Task: estimate the transition-state theory on optB88-vdW//r2SCAN+rVV10 result for the reaction HfCp2Me2 → Hf(C5H5)2Me* + Me* (HfCp2Me2 = bis(cyclopentadienyl)dimethylhafnium) at a full inhibitor layer of (dimethylamino)trimethylsilane (bound by SiMe3(NMe2) → SiC5H14N* + ½ H2; 2.0 per nm²) on clean W(110) (1.48 nm² cell, gas at 10 Pa) (remark: not checked against measurements; a product has no bond to the surface, and might desorb; the inhibitors move aside, over an unknown barrier; the product can fall back, so it assumes a further step that takes 1 s; with estimated vibrations).
Answer: log10 of the net rate per site in s⁻¹, ignoring competing reactions (150 °C) -14.9, log10 of the net rate per site in s⁻¹, ignoring competing reactions (250 °C) -14.5 and log10 of the net rate per site in s⁻¹, ignoring competing reactions (350 °C) -14.8

Q: What does transition-state theory on optB88-vdW//r2SCAN+rVV10 give for the reaction PhCOOH → C7H5O2* + H* (by O-H scission, opening one of the surface's Si-O bonds; PhCOOH = benzoic acid) on methylated amorphous SiO2 (a model of SiOCH), with 2.8 Si-CH3 and 1.4 OH per nm² (1.45 nm² cell, gas at 10 Pa) (remark: r2SCAN+rVV10 missed its lab check on sticking probabilities; one patch of a glass that a learned potential made; the product can fall back, so it assumes a further step that takes 1 s; the slab may have a lower form; with estimated vibrations)?
A: The log10 of the net rate per site in s⁻¹, ignoring competing reactions (150 °C) is -13.0, the log10 of the net rate per site in s⁻¹, ignoring competing reactions (250 °C) is -13.3, the log10 of the net rate per site in s⁻¹, ignoring competing reactions (350 °C) is -13.5 and the log10 of the net rate per site in s⁻¹, ignoring competing reactions (450 °C) is -13.7.

Q: What does transition-state theory on HSE06-D3(BJ)//r2SCAN+rVV10 give for the reaction [CHO2]* + MoCl5 → Cl* + [CHO2]MoCl4 at a full inhibitor layer of HCOOH (bound by HCOOH + NH2* → CHO2* + NH3; 4.3 per nm²) on a-Si₃N₄ surface bearing 4.3 NH₂ groups and 4.3 NH groups per nm² (1.16 nm² cell, gas at 10 Pa) (remark: not checked against measurements; its edge-sharing tetrahedra may be unusually reactive; one patch of a glass that a learned potential made; the slab has a lower form; with estimated vibrations)?
A: The log10 of the net rate per site in s⁻¹, ignoring competing reactions (250 °C) is -11.7, the log10 of the net rate per site in s⁻¹, ignoring competing reactions (400 °C) is -9.2 and the log10 of the net rate per site in s⁻¹, ignoring competing reactions (550 °C) is -7.6.

Q: What does transition-state theory on r2SCAN+rVV10 give for the reaction MoO2Cl2 → MoO2Cl* + Cl* at a full inhibitor layer of 1-hexyne (bound by BuCCH → C6H9* + ½ H2; 5.9 per nm²) on bare Mo(110) (1.54 nm² cell, gas at 10 Pa) (remark: not checked against measurements; from a constrained structure, not a true saddle; the inhibitors move aside, over an unknown barrier; the product can fall back, so it assumes a further step that takes 1 s; the top may be a constrained point on the way into the layer; with estimated vibrations)?
A: The log10 of the net rate per site in s⁻¹, ignoring competing reactions (250 °C) is -19.0, the log10 of the net rate per site in s⁻¹, ignoring competing reactions (400 °C) is -15.0 and the log10 of the net rate per site in s⁻¹, ignoring competing reactions (550 °C) is -13.3.

Q: What does transition-state theory on rev-vdW-DF2//r2SCAN+rVV10 give for the reaction OH* + AcOH → OAc* + H2O (AcOH = acetic acid) on a-WO₃ surface (4.1 OH nm⁻²) representing the native oxide of tungsten (1.46 nm² cell, gas at 10 Pa) (remark: this method missed its lab check on sticking probabilities; from a constrained structure, not a true saddle; one patch of a glass that a learned potential made; with estimated vibrations)?
A: The log10 of the net rate per site in s⁻¹, ignoring competing reactions (150 °C) is -1.4, the log10 of the net rate per site in s⁻¹, ignoring competing reactions (250 °C) is -1.1, the log10 of the net rate per site in s⁻¹, ignoring competing reactions (350 °C) is -0.8 and the log10 of the net rate per site in s⁻¹, ignoring competing reactions (450 °C) is -0.5.

Q: What does transition-state theory on ωB97M-V//r2SCAN+rVV10 give for the reaction Hf(NMe2)4 → HfC8H24N4(H)* (in which the surface's O-H bond parts, with what it took from the surface in brackets; Hf(NMe2)4 = tetrakis(dimethylamido)hafnium) at a full inhibitor layer of hexamethyldisilazane (bound by SiMe3(NHSiMe3) + H* → SiC3H9* + SiC3H11N; 2.5 per nm²) on amorphous HfO2 with 6.7 OH per nm² (1.19 nm² cell, gas at 10 Pa) (remark: not checked against measurements; a product has no bond to the surface, and might desorb; one patch of a glass that a learned potential made; the product can fall back, so it assumes a further step that takes 1 s; with estimated vibrations)?
A: The log10 of the net rate per site in s⁻¹, ignoring competing reactions (150 °C) is -12.0, the log10 of the net rate per site in s⁻¹, ignoring competing reactions (250 °C) is -13.7 and the log10 of the net rate per site in s⁻¹, ignoring competing reactions (350 °C) is -14.8.

Task: estimate the transition-state theory on r2SCAN+rVV10 result for the reaction O-H* + MoOF4 → O-MoOF3* + HF on amorphous TiO₂ with 4.1×10¹⁴ OH/cm² (1.46 nm² cell, gas at 10 Pa) (remark: this method missed its lab check on sticking probabilities; one patch of a glass that a learned potential made).
Answer: log10 of the net rate per site in s⁻¹, ignoring competing reactions (150 °C) 4.1, log10 of the net rate per site in s⁻¹, ignoring competing reactions (250 °C) 4.2, log10 of the net rate per site in s⁻¹, ignoring competing reactions (350 °C) 4.1 and log10 of the net rate per site in s⁻¹, ignoring competing reactions (450 °C) 3.9

Q: What does transition-state theory on r2SCAN+rVV10 give for the reaction Ta(NMe2)5 → Ta(NMe2)4* + NMe2* (Ta(NMe2)5 = pentakis(dimethylamido)tantalum) at a full inhibitor layer of acetylacetone (enol) (bound by Hacac → C5H7O2* + ½ H2; 2.7 per nm²), less one molecule per cell, on clean Cu(111) (1.48 nm² cell, gas at 10 Pa) (remark: not checked against measurements; an unconfirmed saddle; the inhibitors move aside, over an unknown barrier; the product can fall back, so it assumes a further step that takes 1 s; with estimated vibrations)?
A: The log10 of the net rate per site in s⁻¹, ignoring competing reactions (150 °C) is -22.2, the log10 of the net rate per site in s⁻¹, ignoring competing reactions (250 °C) is -20.8 and the log10 of the net rate per site in s⁻¹, ignoring competing reactions (350 °C) is -19.9.